{"formula": "AgSbO2", "sg": "Pnma", "xc": "DFT (r2SCAN)", "electron effective mass [m0]": 0.67}
{"formula": "LiSrRhF6", "sg": "P312", "xc": "DFT-PBEsol", "remark": "doubtful", "electron effective mass [m0]": 5.87}
{"formula": "orthorhombic InGa3Al2P6", "sg": "#25", "xc": "DFT (r2SCAN)", "remark": "doubtful", "electron effective mass [m0]": 0.31}
{"formula": "monoclinic CsVOCl4", "sg": "#5", "xc": "DFT-PBEsol", "remark": "doubtful", "electron effective mass [m0]": 2.76}
{"formula": "monoclinic Na2CaCd2Te4", "sg": "#12", "xc": "DFT-PBEsol", "electron effective mass [m0]": 0.18}
{"formula": "orthorhombic Zn2HfO4", "sg": "#65", "xc": "DFT (LDA)", "electron effective mass [m0]": 0.32}
{"formula": "Al4Ga2Sb5As", "sg": "R3", "xc": "DFT (LDA)", "electron effective mass [m0]": 0.14}
{"formula": "tetragonal BaPbCl4", "sg": "#123", "xc": "optB88-vdW", "electron effective mass [m0]": 0.45}
{"formula": "Ga4AlSb5", "sg": "I-4", "xc": "DFT (r2SCAN)", "electron effective mass [m0]": 0.04}
{"formula": "trigonal BaInGeH", "sg": "#156", "xc": "DFT-PBEsol", "electron effective mass [m0]": 0.07}
{"formula": "Ba3SnS4", "sg": "Pmm2", "xc": "SG4", "electron effective mass [m0]": 0.57}
{"formula": "rhombohedral ordered Rb2Se0.5Te0.5", "sg": "#166", "xc": "hybrid DFT (HSE06)", "electron effective mass [m0]": 0.32}
{"formula": "tetragonal YCuOSe", "sg": "#129", "xc": "DFT-PBEsol", "electron effective mass [m0]": 0.23}
{"formula": "NaAg4Cl5", "sg": "I4/mmm", "xc": "DFT-PBEsol", "electron effective mass [m0]": 0.28}
{"formula": "monoclinic ordered K0.5Na0.5TlBr2", "sg": "#10", "xc": "DFT-PBEsol", "electron effective mass [m0]": 0.37}
{"formula": "tetragonal Ba2ScAuO4", "sg": "#123", "xc": "SCAN+rVV10", "electron effective mass [m0]": 1.06}
{"formula": "monoclinic ordered LiGaS1.5Se0.5", "sg": "#5", "xc": "SCAN", "electron effective mass [m0]": 0.34}
{"formula": "SrSnSe2", "sg": "R-3m", "xc": "DFT (LDA)", "electron effective mass [m0]": 0.19}
{"formula": "monoclinic CaLaAgTe3", "sg": "#11", "xc": "TASK", "electron effective mass [m0]": 0.47}
{"formula": "tetragonal lanthanum orthoantimonate (LaSbO4)", "sg": "#88", "xc": "hybrid DFT (HSE06)", "electron effective mass [m0]": 0.46}
{"formula": "Zn3STe2", "sg": "Cc", "xc": "DFT-PBEsol", "electron effective mass [m0]": 0.11}
{"formula": "trigonal BaMnWO6", "sg": "#149", "xc": "DFT-PBEsol", "remark": "doubtful", "electron effective mass [m0]": 3.38}
{"formula": "Na3As-type lithium phosphide", "xc": "SCAN", "electron effective mass [m0]": 0.31}
{"formula": "triclinic H2AlI5", "sg": "#1", "xc": "DFT (LDA)", "electron effective mass [m0]": 0.73}